Computed values

HSE06 run on VB3(11-20) (space group R-3m), 5.8 Å film (remark: doubtful: it includes the strain energy of another functional's geometry) finished: surface energy σ = 3.47 J/m2
r2SCAN+SOC run on HfRhCuZn(110) (space group F-43m), 8.7 Å film (remark: doubtful: it includes the strain energy of another functional's geometry) finished: surface energy σ = 1.64 J/m2
mBEEF run on SnTaNbO6(010) (space group Cm), 3.8 Å film (remark: doubtful: it includes the strain energy of another functional's geometry) finished: surface energy σ = 0.35 J/m2
HSE06 run on Co2P2O7(010) (space group P2_1/c), 14.5 Å film (remark: not the ground state) finished: surface energy σ = 0.55 J/m2
r²SCAN run on Ni2CuAl4 (space group R-3m), (11-20) surface, 6.1 Å film finished: surface energy σ = 1.60 J/m2
HSE06 run on HfRhPdSn(110) (space group F-43m), 4.6 Å film (remark: doubtful: it includes the strain energy of another functional's geometry) finished: surface energy σ = 1.35 J/m2
HISS run on Mg5Y(101) (space group P4/mmm), 6.7 Å film (remark: doubtful: it includes the strain energy of another functional's geometry) finished: surface energy σ = 0.90 J/m2
PBEsol run on LaIrGe2(001) (space group Cmcm), 6.6 Å film finished: surface energy σ = 1.23 J/m2
SevenNet-l3i5 (machine-learned potential) run on CoPtNi2 (space group P4mm), (110) surface, 3.7 Å film finished: surface energy σ = 1.67 J/m2
PBEsol run on Ta2PtAl3 (space group P63/mmc), (10-10) surface, 13.4 Å film finished: surface energy σ = 2.22 J/m2
PBEsol run on CrCo4(110) (space group I4/m), 11.6 Å film (remark: doubtful) finished: surface energy σ = 3.42 J/m2
PET-OMAD-S (machine-learned potential) run on WRh3 (space group Pm-3m), (311) surface, 10.4 Å film finished: surface energy σ = 2.83 J/m2
r2SCAN+SOC run on KSnH (space group P21/m), (010) surface, 9.2 Å film (remark: doubtful: it includes the strain energy of another functional's geometry) finished: surface energy σ = 0.44 J/m2
LDA run on ScAl5N6(10-10) (space group P31m), 9.6 Å film (remark: doubtful: it includes the strain energy of another functional's geometry) finished: surface energy σ = 2.60 J/m2
MACE-MPA-0 (machine-learned potential) run on Sc4GaC2Sb (space group P-6m2), (11-20) surface, 6.6 Å film finished: surface energy σ = 1.19 J/m2
PET-OMAD-S (machine-learned potential) run on Hf5MoRu4(101) (space group P4/mmm), 9.5 Å film finished: surface energy σ = 2.82 J/m2
r2SCAN+SOC run on Sr2CuO2Br(11-20) (space group R-3m), 4.0 Å film (remark: doubtful: it includes the strain energy of another functional's geometry) finished: surface energy σ = 0.63 J/m2
r2SCAN+D3(BJ)-ATM+SOC run on Y2IrSi(010) (space group Amm2), 4.1 Å film (remark: doubtful: it includes the strain energy of another functional's geometry) finished: surface energy σ = 1.54 J/m2
r²SCAN run on ScPtPdZn(100) (space group I-4m2), 6.1 Å film finished: surface energy σ = 1.61 J/m2
PBEsol run on Zr4InC2S(11-20) (space group P-6m2), 6.7 Å film finished: surface energy σ = 2.28 J/m2
HSE06 run on AuAl8(001) (space group I4/mmm), 8.0 Å film (remark: doubtful: it includes the strain energy of another functional's geometry) finished: surface energy σ = 1.00 J/m2
HSE06 run on Fr2PdBr6(111) (space group Fm-3m), 12.4 Å film finished: surface energy σ = 0.06 J/m2
GAM run on ScGeTaO6(100) (space group P4_2nm), 7.0 Å film (remark: doubtful: it includes the strain energy of another functional's geometry) finished: surface energy σ = 0.81 J/m2
HSE12 run on Sn2HgBi2 (space group P-1), (100) surface, 8.8 Å film (remark: doubtful: it includes the strain energy of another functional's geometry) finished: surface energy σ = 0.28 J/m2